Calculated properties

crystal	space group	system	theory	remark	result
Ti₅Ni₄P₄	P-1	point defect Pt_Ni, sublattice concentration 1/8	DFT-r2SCAN	-	energy of substitution 0.27 eV
SrCo₂Al₉	P6/mmm	point defect Zn_Co, sublattice concentration 1/4	optB88-vdW	-	DOS near E_F (about ±0.4 eV) 0.299 states/eV per atom
Pt₂ZnGa₂(100) slab	P4/mbm	d_slab = 10.4 Å	HISS	doubtful: it includes the strain energy of another functional's geometry	surface energy γ 1.75 J m⁻²
La₆Rh₂CoPt	R3	-	MS-PBEl	-	DOS near E_F (about ±0.4 eV) 0.722 states/eV per atom
ZrN	I4/mmm	point defect Bᵢ×, +1.6% biaxial strain in the (001) plane, 32-atom supercell	DFT-PBEsol	-	maximum host-atom displacement 1.487 Å
CsGaP	Immm	-	DFT-PBEsol	-	DOS near E_F (about ±0.4 eV) 0.226 states/eV per atom
SrIn₂SnO₆	R3	point defect V_In× (site 2 of 2), 40 atoms/cell	DFT-PBEsol	-	calculated largest E_g near the Fermi energy 1.624 eV; calculated energy gap between occupied and unoccupied states 0.000 eV
Pt₂Pd₃	I4/mmm	-	DFT-PBEsol	-	DOS near E_F (about ±0.4 eV) 1.620 states/eV per atom
Mn₂Ga₃	P4/m	point defect Zn_Ga (next to 8 Ga and 4 Mn), sublattice concentration 1/18	r²SCAN+rVV10	-	energy of substitution -0.14 eV
YAgS₂(11-20) slab	P3m1	d_slab = 10.0 Å	r²SCAN+D3(BJ)-ATM	-	conduction band minimum below the vacuum level 2.83 eV
PdNiF6	R-3	(10-10) surface, 4.3 Å film	DFT-PBEsol	-	surface energy γ 0.66 J m⁻²
CuGa₂AsTe₂(100) slab	I-4m2	d_slab = 10.4 Å	DFT-HSE06	-	calculated VBM–CBM gap 0.52 eV
ZrTeS4	P2/m	sheet, 3 layers	HSE06+D3	-	calculated VBM–CBM gap 1.64 eV
Ni3Sn	I4/mmm	Al substituting for Sn, 1 in 8	DFT-r2SCAN	-	energy of substitution -0.96 eV
Ta₆Mo	-	(10-11) slab, ~8 Å thick ({653} of the parent cubic lattice)	DFT-HSE06	doubtful: this k-mesh is coarse for a metal	work function Φ 3.91 eV
BeZn3S2Se2	R3m	(11-20) surface, 7.6 Å film	DFT-PBEsol	-	valence band maximum below the vacuum level 5.98 eV